First-principles data

Within r²SCAN, ScZrGa4 in Imm2 is found to have an unscreened Drude plasma energy of 3.71 eV, a smallest principal value of unscreened ħω_p of 2.90 eV, a lowest volume plasmon energy Ep of 14.97 eV, a solar-weighted absorptance of an optically thick sample of 44 %, a luminous transmittance of a 10 nm thick film of 20 % and a width of the hyperbolic frequency range of 0.00 eV. Within r²SCAN, Sc2Fe3Rh in P63/mmc is found to have an unscreened Drude plasma energy of 2.78 eV, a smallest principal value of unscreened ħω_p of 2.66 eV, a lowest volume plasmon energy Ep of 9.46 eV, a plasmonic FOM (−Re ε/Im ε) at 633 nm of 0.28, a solar-weighted absorptance of an optically thick sample of 40 % and a luminous transmittance of a 10 nm thick film of 26 %. Ga₂La₈Pt in C2/m was studied in r²SCAN, where its unscreened Drude plasma energy equals 2.14 eV, its smallest principal value of unscreened ħω_p equals 1.79 eV, its lowest volume plasmon energy Ep equals 11.42 eV, its plasmonic FOM (−Re ε/Im ε) at 633 nm equals 0.32, its solar-weighted absorptance of an optically thick sample equals 35 % and its luminous transmittance of a 10 nm thick film equals 20 %. N₂SnZr₃ in P6₃/mmc was studied in r²SCAN, where its unscreened Drude plasma energy equals 3.61 eV, its smallest principal value of unscreened ħω_p equals 3.26 eV, its lowest volume plasmon energy Ep equals 14.84 eV, its plasmonic FOM (−Re ε/Im ε) at 633 nm equals 0.23, its solar-weighted absorptance of an optically thick sample equals 39 % and its luminous transmittance of a 10 nm thick film equals 18 %. Within r²SCAN, GaGeSr in P3m1 is found to have an unscreened Drude plasma energy of 3.93 eV, a smallest principal value of unscreened ħω_p of 3.78 eV, a lowest volume plasmon energy Ep of 12.74 eV, a threshold photon energy ħω_ib for interband absorption of 0.42 eV, a solar-weighted absorptance of an optically thick sample of 57 % and a luminous transmittance of a 10 nm thick film of 26 %. HfP₄Sc₂Ti in P2/m was studied in r²SCAN, where its unscreened Drude plasma energy equals 4.60 eV, its smallest principal value of unscreened ħω_p equals 4.38 eV, its lowest volume plasmon energy Ep equals 18.71 eV, its solar-weighted absorptance of an optically thick sample equals 53 %, its luminous transmittance of a 10 nm thick film equals 37 % and its width of the hyperbolic frequency range equals 0.00 eV. Within r²SCAN, AuSn₃Sr₂Zn₄ in P4̄m2 is found to have an unscreened Drude plasma energy of 4.41 eV, a smallest principal value of unscreened ħω_p of 2.82 eV, a lowest volume plasmon energy Ep of 11.88 eV, a solar-weighted absorptance of an optically thick sample of 43 %, a luminous transmittance of a 10 nm thick film of 19 % and a width of the hyperbolic frequency range of 0.00 eV. Within r²SCAN, In₃Mg₆Pt in Pnnm is found to have an unscreened Drude plasma energy of 4.99 eV, a smallest principal value of unscreened ħω_p of 4.46 eV, a lowest volume plasmon energy Ep of 11.53 eV, a plasmonic FOM (−Re ε/Im ε) at 633 nm of 1.3, a solar-weighted absorptance of an optically thick sample of 20 % and a luminous transmittance of a 10 nm thick film of 21 %. AgIn₆La in P4/mmm was studied in r²SCAN, where its unscreened Drude plasma energy equals 4.10 eV, its smallest principal value of unscreened ħω_p equals 3.19 eV, its lowest volume plasmon energy Ep equals 11.18 eV, its plasmonic FOM (−Re ε/Im ε) at 633 nm equals 0.16, its solar-weighted absorptance of an optically thick sample equals 33 % and its luminous transmittance of a 10 nm thick film equals 14 %. ZrCoGe in P4/nmm was studied in r²SCAN, where its unscreened Drude plasma energy equals 2.92 eV, its smallest principal value of unscreened ħω_p equals 1.94 eV, its lowest volume plasmon energy Ep equals 17.27 eV, its solar-weighted absorptance of an optically thick sample equals 49 %, its luminous transmittance of a 10 nm thick film equals 29 % and its width of the hyperbolic frequency range equals 0.00 eV. BaGaSrZn in F4̄3m was studied in r²SCAN, where its unscreened Drude plasma energy equals 4.26 eV, its lowest volume plasmon energy Ep equals 9.32 eV, its plasmonic FOM (−Re ε/Im ε) at 633 nm equals 0.43, its solar-weighted absorptance of an optically thick sample equals 36 %, its luminous transmittance of a 10 nm thick film equals 29 % and its mean ε2 over 800–2500 nm (interband only, no Drude term) equals 30. CrIn₅Mg in P4/mmm was studied in r²SCAN, where its unscreened Drude plasma energy equals 5.56 eV, its smallest principal value of unscreened ħω_p equals 5.40 eV, its lowest volume plasmon energy Ep equals 11.58 eV, its plasmonic FOM (−Re ε/Im ε) at 633 nm equals 0.73, its solar-weighted absorptance of an optically thick sample equals 24 % and its luminous transmittance of a 10 nm thick film equals 16 %. Ba3Cu4Al4 in I-43m was studied in r²SCAN, where its unscreened Drude plasma energy equals 2.53 eV, its lowest volume plasmon energy Ep equals 10.34 eV, its plasmonic FOM (−Re ε/Im ε) at 633 nm equals 0.28, its solar-weighted absorptance of an optically thick sample equals 41 %, its luminous transmittance of a 10 nm thick film equals 31 % and its mean ε2 over 800–2500 nm (interband only, no Drude term) equals 39. Within r²SCAN, MgPdSc₄Zn₂ in R3̄m is found to have an unscreened Drude plasma energy of 3.81 eV, a smallest principal value of unscreened ħω_p of 3.56 eV, a lowest volume plasmon energy Ep of 12.70 eV, a plasmonic FOM (−Re ε/Im ε) at 633 nm of 0.06, a solar-weighted absorptance of an optically thick sample of 44 % and a luminous transmittance of a 10 nm thick film of 30 %. Cu₂Hf₂Zn₁₅ in R3̄m was studied in r²SCAN, where its unscreened Drude plasma energy equals 4.24 eV, its smallest principal value of unscreened ħω_p equals 4.14 eV, its lowest volume plasmon energy Ep equals 13.44 eV, its solar-weighted absorptance of an optically thick sample equals 40 %, its luminous transmittance of a 10 nm thick film equals 21 % and its width of the hyperbolic frequency range equals 0.00 eV. Within r²SCAN, Ga₂RuSrZn in P4/mmm is found to have an unscreened Drude plasma energy of 3.07 eV, a smallest principal value of unscreened ħω_p of 2.94 eV, a lowest volume plasmon energy Ep of 0.81 eV, a photon-energy span of the clear window above the plasmon of 0.14 eV, a solar-weighted absorptance of an optically thick sample of 62 % and a luminous transmittance of a 10 nm thick film of 34 %. Within r²SCAN, Au₃GeSr in P4/nmm is found to have an unscreened Drude plasma energy of 5.20 eV, a smallest principal value of unscreened ħω_p of 4.91 eV, a lowest volume plasmon energy Ep of 11.54 eV, a plasmonic FOM (−Re ε/Im ε) at 633 nm of 0.42, a solar-weighted absorptance of an optically thick sample of 38 % and a luminous transmittance of a 10 nm thick film of 30 %. Within r²SCAN, Ag₆Al₆Sc in Immm is found to have an unscreened Drude plasma energy of 3.94 eV, a smallest principal value of unscreened ħω_p of 3.53 eV, a lowest volume plasmon energy Ep of 11.94 eV, a plasmonic FOM (−Re ε/Im ε) at 633 nm of 0.28, a solar-weighted absorptance of an optically thick sample of 34 % and a luminous transmittance of a 10 nm thick film of 17 %. Ba2CuZn6Al in R-3m was studied in r²SCAN, where its unscreened Drude plasma energy equals 3.18 eV, its smallest principal value of unscreened ħω_p equals 2.99 eV, its lowest volume plasmon energy Ep equals 10.60 eV, its plasmonic FOM (−Re ε/Im ε) at 633 nm equals 0.32, its solar-weighted absorptance of an optically thick sample equals 36 % and its luminous transmittance of a 10 nm thick film equals 22 %. AgCu₂Sc₃ in P4/mmm was studied in r²SCAN, where its unscreened Drude plasma energy equals 5.03 eV, its smallest principal value of unscreened ħω_p equals 4.90 eV, its lowest volume plasmon energy Ep equals 12.26 eV, its plasmonic FOM (−Re ε/Im ε) at 633 nm equals 0.38, its solar-weighted absorptance of an optically thick sample equals 40 % and its luminous transmittance of a 10 nm thick film equals 52 %. SnZnZr₄ in P4/mcc was studied in r²SCAN, where its unscreened Drude plasma energy equals 2.87 eV, its smallest principal value of unscreened ħω_p equals 2.60 eV, its lowest volume plasmon energy Ep equals 15.74 eV, its solar-weighted absorptance of an optically thick sample equals 43 %, its luminous transmittance of a 10 nm thick film equals 26 % and its width of the hyperbolic frequency range equals 0.00 eV. Fe₂P₂U in I4/mmm was studied in r²SCAN, where its unscreened Drude plasma energy equals 3.53 eV, its smallest principal value of unscreened ħω_p equals 3.29 eV, its lowest volume plasmon energy Ep equals 18.47 eV, its solar-weighted absorptance of an optically thick sample equals 48 %, its luminous transmittance of a 10 nm thick film equals 27 % and its width of the hyperbolic frequency range equals 0.00 eV. Within r²SCAN, Ca₂O₃Rh in Immm is found to have an unscreened Drude plasma energy of 3.05 eV, a smallest principal value of unscreened ħω_p of 0.11 eV, a lowest volume plasmon energy Ep of 1.98 eV, a threshold photon energy ħω_ib for interband absorption of 0.46 eV, a photon-energy span of the clear window above the plasmon of 0.16 eV and a solar-weighted absorptance of an optically thick sample of 66 %. Within r²SCAN, CaLaZnSi3 in Fmmm is found to have an unscreened Drude plasma energy of 2.77 eV, a smallest principal value of unscreened ħω_p of 2.51 eV, a lowest volume plasmon energy Ep of 14.07 eV, a solar-weighted absorptance of an optically thick sample of 50 %, a luminous transmittance of a 10 nm thick film of 37 % and a width of the hyperbolic frequency range of 0.00 eV. CuAl2-type FeSn₂ was studied in r²SCAN, where its unscreened Drude plasma energy equals 2.77 eV, its smallest principal value of unscreened ħω_p equals 2.57 eV, its lowest volume plasmon energy Ep equals 15.26 eV, its solar-weighted absorptance of an optically thick sample equals 37 %, its luminous transmittance of a 10 nm thick film equals 9 % and its width of the hyperbolic frequency range equals 0.00 eV. Within r²SCAN, Nd3Cu4Ge4 in Immm is found to have an unscreened Drude plasma energy of 3.05 eV, a smallest principal value of unscreened ħω_p of 2.49 eV, a lowest volume plasmon energy Ep of 15.00 eV, a solar-weighted absorptance of an optically thick sample of 51 %, a luminous transmittance of a 10 nm thick film of 26 % and a width of the hyperbolic frequency range of 0.00 eV. TiVAl2 in P4/mmm was studied in r²SCAN, where its unscreened Drude plasma energy equals 3.49 eV, its smallest principal value of unscreened ħω_p equals 3.28 eV, its lowest volume plasmon energy Ep equals 16.39 eV, its solar-weighted absorptance of an optically thick sample equals 44 %, its luminous transmittance of a 10 nm thick film equals 23 % and its width of the hyperbolic frequency range equals 0.00 eV. Within r²SCAN, MnNbTi in Imma is found to have an unscreened Drude plasma energy of 3.59 eV, a smallest principal value of unscreened ħω_p of 3.03 eV, a lowest volume plasmon energy Ep of 18.04 eV, a plasmonic FOM (−Re ε/Im ε) at 633 nm of 0.04, a solar-weighted absorptance of an optically thick sample of 39 % and a luminous transmittance of a 10 nm thick film of 16 %. Au₃Zn₈ in C2/m was studied in r²SCAN, where its unscreened Drude plasma energy equals 7.08 eV, its smallest principal value of unscreened ħω_p equals 6.08 eV, its lowest volume plasmon energy Ep equals 11.66 eV, its plasmonic FOM (−Re ε/Im ε) at 633 nm equals 1.0, its solar-weighted absorptance of an optically thick sample equals 22 % and its luminous transmittance of a 10 nm thick film equals 17 %. Ca3Ni4Al4 in I-43m was studied in r²SCAN, where its unscreened Drude plasma energy equals 2.85 eV, its lowest volume plasmon energy Ep equals 12.89 eV, its plasmonic FOM (−Re ε/Im ε) at 633 nm equals 0.29, its solar-weighted absorptance of an optically thick sample equals 40 %, its luminous transmittance of a 10 nm thick film equals 38 % and its mean ε2 over 800–2500 nm (interband only, no Drude term) equals 48. Mg₂MnN₄Nb in P2/m was studied in r²SCAN, where its unscreened Drude plasma energy equals 2.75 eV, its smallest principal value of unscreened ħω_p equals 1.99 eV, its lowest volume plasmon energy Ep equals 1.00 eV, its photon-energy span of the clear window above the plasmon equals 0.00 eV, its solar-weighted absorptance of an optically thick sample equals 69 % and its luminous transmittance of a 10 nm thick film equals 54 %. IrMoPt in Imm2 was studied in r²SCAN, where its unscreened Drude plasma energy equals 6.44 eV, its smallest principal value of unscreened ħω_p equals 4.23 eV, its lowest volume plasmon energy Ep equals 12.99 eV, its solar-weighted absorptance of an optically thick sample equals 32 %, its luminous transmittance of a 10 nm thick film equals 8 % and its width of the hyperbolic frequency range equals 0.00 eV.